Computed values

| crystal | space group | theory | CIE L* | CIELAB a* | CIELAB b* | chroma (C*<sub>ab</sub>) |
|---|---|---|---|---|---|---|
| Y4RhCu3 | Pmm2 | r2SCAN | 78 | 2 | 5 | 6 |
| Sc6Ni2Au | Immm | r2SCAN | 77 | 2 | 4 | 5 |
| bismuth rhodium oxide BiRh<sub>2</sub>O<sub>5</sub> | Pnma | r2SCAN | 60 | -4 | -2 | 4 |
| bismuth titanium selenide BiTi<sub>2</sub>Se<sub>6</sub> | C2/m | r2SCAN+rVV10 | 67 | 0.00 | 6 | 6 |
| promethium terbium indium telluride PmTbIn<sub>2</sub>Te<sub>4</sub> | P2/m | r2SCAN+rVV10 | 70 | 0.00 | -9 | 9 |
| lanthanum nickel rhodium germanide La<sub>3</sub>Ni<sub>2</sub>Rh<sub>2</sub>Ge<sub>4</sub> | Immm | r2SCAN | 73 | 2 | -3 | 3 |
| Ta2Ni3Si | P63/mmc | r2SCAN | 78 | 1 | 2 | 2 |
| HfZrC | P3m1 | r2SCAN | 66 | 13 | 0.00 | 13 |
| calcium ruthenium rhodium boride Ca<sub>2</sub>Ru<sub>2</sub>Rh<sub>3</sub>B<sub>4</sub> | Fmmm | r2SCAN | 73 | 3 | 9 | 10 |
| Zr-Ag-Al compound Zr<sub>6</sub>AgAl | I4/mmm | r2SCAN | 79 | 4 | 4 | 6 |
| barium calcium germanide BaCaGe<sub>2</sub> | Pnma | r2SCAN | 71 | -2 | -1 | 2 |
| Na2SrAg2As2 | R-3m | r2SCAN | 68 | -1 | -1 | 1 |